Simulation summary

compound & symmetry & method & remark & result \\
\hline
Ca$_{2}$Ru$_{2}$Ga$_{3}$ & C2/m & r2SCAN & - & real part of the dielectric function at 633 nm -4.0; optical dielectric constant (imaginary part, 633 nm) 16 \\
KBa2Cr2F11 & I4/mmm & r²SCAN+U & - & V/N 16.5 A^3/atom \\
SrHg$_{2}$In$_{2}$ & I4/mmm & r2SCAN & metallic, and in good metals electrons carry most of the heat & electronic thermal conductivity LσT at 300 K (Wiedemann–Franz) 36 W/m·K; K/G 2.71; longitudinal speed of sound 2.78 km/s; S-wave velocity V$_{S}$ 1.38 km/s; average speed of sound 1.55 km/s; θ$_{D}$ 153 K; minimum lattice contribution to the thermal conductivity 0.34 W/m·K \\
Na$_{2}$Ni$_{2}$TiS$_{4}$ & C2/m & r2SCAN & - & avg. Bader charge (Na) 0.87 e; avg. Bader charge (Ni) 0.44 e; avg. Bader charge (Ti) 1.77 e; avg. Bader charge (S) -1.10 e \\
Zr$_{6}$MoRh & I4/mmm & r2SCAN & - & K$_{0}$ 115 GPa \\
TlCmTe2 & R-3m & r²SCAN+rVV10 shifted to the HSE06 gap & - & calculated energy difference ΔE (absorption onset minus band gap) 0.82 eV; direct optical absorption onset E$_{onset}$ at 10 μm⁻¹ 2.27 eV; direct optical absorption coefficient α at λ = 589 nm 4.5 per μm; maximum theoretical PV efficiency for a 0.5-micrometer-thick absorber (direct absorption only) 13.5 % \\
K2Hf(AsO4)2 & P-3 & r2SCAN & - & hull distance 0.0 meV atom⁻¹; cohesive energy 5.01 eV per atom; mass density 3.98 g cm⁻³; ΔH$_{f}$ (incl. SOC) -2.201 eV per atom \\
Pt$_{2}$B & Fddd & r2SCAN & - & modulus of elasticity in shear 54.7 GPa; Young's modulus 153 GPa; transverse contraction ratio 0.40; mass density 16.9 g cm⁻³; bulk modulus under hydrostatic loading 241 GPa; A$_{U}$ 7.2 \\
LaRu$_{4}$P$_{3}$ & P4/mmm & r2SCAN & - & Drude plasma frequency 4.19 eV; rms band velocity at the Fermi level 4.21 ×10⁵ m/s; ρ$_{0}$ × λ 13.5 ×10⁻¹⁶ Ω m²; plasma frequency along the direction where it is lowest 3.78 eV; largest principal plasma frequency 4.38 eV; ρλ product along the best axis 12.6 ×10⁻¹⁶ Ω m² \\
La$_{2}$(CN$_{2}$)NBr & Cmmm & r²SCAN + spin-orbit coupling & - & VB spin splitting 0.00 meV; valence-band linear Rashba/Dresselhaus spin-splitting coefficient 0.00 eV Å; spin splitting of the conduction band 0.00 meV; spin-splitting parameter α of the conduction band 0.00 eV Å \\
Sn$_{2}$SeS & Pmn2$_{1}$ & r²SCAN+rVV10 & - & in-plane effective electron mass m*$_{e}$,∥ 0.19 m_e; DOS effective mass m$_{d}$* of the conduction band 0.43 m_e; effective DOS N$_{c}$ (T = 300 K) 7.2e+18 cm⁻³; energy distance from the lowest conduction band to the next 0.65 eV; effective hole mass 0.39 m_e; in-plane effective mass of holes 0.26 m_e \\
NbPd$_{4}$Au & C2/m & r2SCAN & - & stiffness coefficient c$_{44}$ 52.9 GPa; stiffness coefficient c$_{55}$ 53.3 GPa; stiffness coefficient c$_{66}$ 62.4 GPa; stiffness coefficient c$_{15}$ 23.1 GPa; stiffness coefficient c$_{25}$ -31.4 GPa; stiffness coefficient c$_{35}$ -3.2 GPa \\